First-principles data

[DFT-LDA] In3GaAl2As5P (Cm) (remark: doubtful: it includes the strain energy of another functional's geometry): E_form = -0.3 eV atom⁻¹
[SevenNet-l3i5 (machine-learned potential)] BaI2O6 (C2/c), (010) surface, 7.9 Å film: E_surf = 0.3 J/m2
[r²SCAN+SOC] Bi2Sb2Ga2Te9 (C2/m), ultrathin sheet, 2L: calculated band gap = 0.2 eV
[r²SCAN+D3(BJ)] InHS (P-1), As-on-S substitution, on 1 of 8 sublattice sites: cell parameter a = 3.938 Å, unit cell dimension b = 3.941 Å, c-axis lattice parameter = 10.12 Å, mean dopant–neighbour distance over the 3 closest atoms = 2.569 Å, lattice volume change on a per-atom basis = 1.487 %
[PET-MAD-S 1.6 (machine-learned potential)] Ca4Zn2Al (R-3m): E_form = -0.2 eV atom⁻¹
[r2SCAN meta-GGA] PtNiO2 (R-3m) (remark: not the ground state): net spin moment = 0.3 μ_B/atom
[r2SCAN meta-GGA] RbKMgH4 (I4mm), neutral K self-interstitial, 63-atom supercell, elemental reference states: defect formation energy = 3.0 eV
[optB88-vdW] Bi3PS3 (P21/m), Sb-on-S substitution (site 2 of 3), on 1 of 12 sublattice sites: calculated HOMO-LUMO gap = 0.000 eV